Computed values

cubic Rh$_{8}$CdZn$_{7}$Sb$_{8}$ [Fm$\bar{3}$m, #225] / RPBE / E$_{ads}$ of CO (RPBE): -1.41 eV
tetragonal ZrSiS(0 0 1) slab [P4/nmm, #129], slab: large / RPBE / E$_{ads}$ of CO (RPBE): -0.07 eV
cubic CuHf$_{4}$Se$_{4}$S$_{4}$(1 0 0) slab [F$\bar{4}$3m, #216] / RPBE / E$_{ads}$ of CO (RPBE): -0.50 eV
In3Te2 [P-3m1], (0001) surface / RPBE / E$_{ads}$ of CO (RPBE): -0.01 eV / E$_{ads}$ of COOH (RPBE): 0.51 eV / DFT-RPBE adsorption energy of CO relative to that of COOH: -0.53 eV